A Ga atom (bonded to 5 O; 3.89 Å from the defect) at an O vacancy holding two H (charge 0; as two H on metals; the missing O was bonded to 3 In and 1 Zn; nearest metals Zn at 1.9 Å, In at 2.2 Å, In at 2.2 Å, In at 2.3 Å and Zn at 3.0 Å) in amorphous InGaZnO4 was studied in r2SCAN (remark: such values missed their lab check; a learned potential made the glass), where its quadrupole coupling C_Q of ⁷¹Ga equals -9.0 MHz and its field-gradient asymmetry η equals 0.56.
Within HSE06 on r2SCAN geometries, a Ga atom (bonded to 5 O; 3.39 Å from the defect) (the lower in coupling of 2 such) at interstitial H (charge +1; as a hydroxyl; nearest metals Ga at 2.5 Å, Zn at 2.7 Å, In at 2.8 Å, Ga at 3.4 Å and Ga at 3.4 Å) in amorphous In-Ga-Zn-O (In:Ga:Zn = 1:3:2) (remark: such values missed their lab check; a learned potential made the glass) is found to have a quadrupole coupling C_Q of ⁷¹Ga of -19.6 MHz.
Within LAK on r2SCAN geometries, a Ga atom (bonded to 4 O at 1.84 to 1.93 Å) in amorphous GaZnO_x (Ga/Zn = 5/1) (defect-free, quenched sample 1) (remark: such values missed their lab check; a learned potential made the glass) is found to have a quadrupole coupling C_Q of ⁷¹Ga of 13.4 MHz.
Within HSE06 on r2SCAN geometries, a Ga atom (bonded to 4 O; 3.59 Å from the defect) at an O vacancy holding one H (charge +1; as H on metal; the missing O was bonded to 2 In and 2 Zn; nearest metals Zn at 1.9 Å, In at 2.1 Å, In at 2.5 Å, Zn at 3.0 Å and Ga at 3.4 Å) in amorphous In-Ga-Zn oxide (In:Ga:Zn = 1:1:2) (remark: such values missed their lab check; a learned potential made the glass) is found to have a quadrupole coupling C_Q of ⁷¹Ga of -11.0 MHz.
Within HSE06 on r2SCAN geometries, a Ga atom (bonded to 4 O at 1.82 to 1.87 Å) in amorphous In-Ga-Zn-O (In:Ga:Zn = 2:1:2) (defect-free, quenched sample 2) (remark: such values missed their lab check; a learned potential made the glass) is found to have a quadrupole coupling C_Q of ⁷¹Ga of 10.4 MHz.
Within r2SCAN with semicore states, a Ga atom (bonded to 5 O at 1.88 to 2.04 Å) in amorphous In-Ga-Zn-O (In:Ga:Zn = 1:2:1) (defect-free, quenched sample 2) (remark: such values missed their lab check; a learned potential made the glass) is found to have a quadrupole coupling C_Q of ⁷¹Ga of 8.7 MHz.
A Ga atom (bonded to 4 O; 3.45 Å from the defect) at interstitial H (charge -1; as H on metal; nearest metals Zn at 1.6 Å, In at 2.0 Å, In at 3.3 Å, Ga at 3.4 Å and In at 3.6 Å) in amorphous In-Ga-Zn-O (In:Ga:Zn = 2:2:1) was studied in HSE06 on r2SCAN geometries (remark: such values missed their lab check; a learned potential made the glass; usually not the lowest form at this charge; includes a lasting rearrangement of the glass; the sign means little, as η is near 1), where its quadrupole coupling C_Q of ⁷¹Ga equals -18.5 MHz.
Within LAK on r2SCAN geometries, a Ga atom (bonded to 4 O at 1.82 to 1.89 Å) in amorphous InGaO_x (In/Ga = 3/1) (defect-free, quenched sample 4) (remark: such values missed their lab check; a learned potential made the glass) is found to have a quadrupole coupling C_Q of ⁷¹Ga of 19.9 MHz.
A Ga atom (bonded to 4 O; 3.35 Å from the defect) at an O vacancy holding one H (charge -1; as H on metal; the missing O was bonded to 1 In, 1 Ga and 2 Zn; nearest metals Zn at 1.9 Å, Ga at 1.9 Å, Zn at 2.4 Å, In at 3.2 Å and Ga at 3.4 Å) in amorphous In-Ga-Zn-O (In:Ga:Zn = 3:1:2) was studied in HSE06 on r2SCAN geometries (remark: such values missed their lab check; a learned potential made the glass; it may ionize in a larger cell; metals trap two of the electrons, and in HSE06 such forms are almost never as stable as charge +1), where its quadrupole coupling C_Q of ⁷¹Ga equals -15.2 MHz.
Within LAK on r2SCAN geometries, a Ga atom (bonded to 4 O; 2.80 Å from the defect) at interstitial H (charge -1; as a hydroxyl; nearest metals Ga at 2.4 Å, In at 2.6 Å, In at 2.6 Å, Ga at 2.8 Å and In at 2.9 Å) in amorphous In-Ga oxide (In:Ga = 2:1) (remark: such values missed their lab check; a learned potential made the glass; metals trap two of the electrons, and in HSE06 such forms are almost never as stable as charge +1) is found to have a quadrupole coupling C_Q of ⁷¹Ga of 16.6 MHz.
Within HSE06 on r2SCAN geometries, a Ga atom (bonded to 4 O; 3.23 Å from the defect) at interstitial H (charge -1; as a hydroxyl; nearest metals Zn at 2.4 Å, Zn at 2.5 Å, In at 2.6 Å, In at 2.8 Å and In at 3.0 Å) in amorphous In-Ga-Zn-O (In:Ga:Zn = 2:1:1) (remark: such values missed their lab check; a learned potential made the glass; metals trap two of the electrons, and in HSE06 such forms are almost never as stable as charge +1) is found to have a quadrupole coupling C_Q of ⁷¹Ga of 19.1 MHz.
A Ga atom (bonded to 4 O at 1.80 to 1.89 Å) in amorphous InGaO_x (In/Ga = 1/5) (defect-free, quenched sample 2) was studied in r2SCAN (remark: such values missed their lab check; a learned potential made the glass), where its quadrupole coupling C_Q of ⁷¹Ga equals -18.0 MHz and its field-gradient asymmetry η equals 0.45.